monoclinic Bi2Y6AsTe3 (C2/m) by r2SCAN+rVV10 → elastic constant (C46) -10.3 GPa
monoclinic Bi2In3Ba (C2/m) by r2SCAN+rVV10 → elastic constant (C11) 52.8 GPa, elastic constant (C12) 16.2 GPa, elastic constant (C13) 23.1 GPa, elastic constant (C22) 61.8 GPa, elastic constant (C23) 24.3 GPa, elastic constant (C33) 47.4 GPa
tetragonal InMgAg2Te4 (I-4) by r2SCAN+rVV10 → elastic constant (C11) 48.1 GPa, elastic constant (C12) 40.9 GPa, elastic constant (C13) 41.1 GPa, elastic constant (C33) 50.8 GPa, elastic constant (C44) 11.1 GPa, elastic constant (C66) 9.9 GPa
La2Y3Ag3 (Immm) by r2SCAN → elastic constant (C11) 67.1 GPa, elastic constant (C12) 34.5 GPa, elastic constant (C13) 51.0 GPa, elastic constant (C22) 76.3 GPa, elastic constant (C23) 37.5 GPa, elastic constant (C33) 81.7 GPa
Sr2EuRuO6 (P21/c) by r2SCAN → elastic constant (C11) 203 GPa, elastic constant (C12) 121 GPa, elastic constant (C13) 100 GPa, elastic constant (C22) 214 GPa, elastic constant (C23) 83.4 GPa, elastic constant (C33) 245 GPa
Ca2PtAu3Ga4 (P-4m2) by r2SCAN → elastic constant (C11) 113 GPa, elastic constant (C12) 64.0 GPa, elastic constant (C13) 84.0 GPa, elastic constant (C33) 140 GPa, elastic constant (C44) 31.0 GPa, elastic constant (C66) 16.5 GPa
orthorhombic AlRu2Sc8 (Imm2) by r2SCAN → elastic constant (C11) 114 GPa, elastic constant (C12) 57.4 GPa, elastic constant (C13) 66.2 GPa, elastic constant (C22) 131 GPa, elastic constant (C23) 62.9 GPa, elastic constant (C33) 126 GPa
CdGaPS (R3m) by r2SCAN → elastic constant (C11) 121 GPa, elastic constant (C12) 44.3 GPa, elastic constant (C13) 43.3 GPa, elastic constant (C33) 150 GPa, elastic constant (C44) 28.7 GPa, elastic constant (C14) -10.6 GPa